Simulation summary

Task: estimate the r2SCAN+U result for Ni5Al2O8 (Immm, orthorhombic) (remark: the magnetic order is undecided).
Answer: net magnetic moment μ 0.13 μB per atom

Task: estimate the r2SCAN result for the ordered In0.5Ga0.5N (201) surface (P-4m2, tetragonal) (remark: may be polar).
Answer: surface energy γ 1.77 J/m^2

Task: estimate the r2SCAN result for the Ga2SiO5 (001) surface (C2/c, monoclinic).
Answer: ionisation energy 7.95 eV

Task: estimate the the study of doping limits (r2SCAN, against HSE06's band edges) result for B2AsP (P3m1).
Answer: E_F − E_V at the p-type doping limit -1.32 eV and n-type doping limit below the conduction band minimum -0.05 eV

Q: What does HSE06 give for YBiAl2O6 (R3, rhombohedral)?
A: The calculated energy gap is 4.17 eV.

Q: What does r2SCAN give for CsSc3Zr2N6 (P-3m1, trigonal)?
A: The crystal density is 5.49 g/cm³, the decomposition energy (negative if stable) is 30 meV/atom and the atomization energy per atom is 6.18 eV per atom.

Task: estimate the HSE06 result for YWN3 (Pnma, orthorhombic).
Answer: calculated energy gap 3.10 eV

Task: estimate the r2SCAN+rVV10 result for Pd4Au3Bi (I4/mmm).
Answer: crystal density 15.19 g/cm³, decomposition energy (negative if stable) 13 meV/atom, atomization energy per atom 4.14 eV per atom and total DOS at the Fermi energy 0.46 per eV per atom